Simulation summary

Formula  Symmetry  System  Method  Conduction band minimum below the vacuum level [eV]
Li4CaMgSi2  R3m  (11-20) surface, 4.5 Å film  r²SCAN+D4  2.76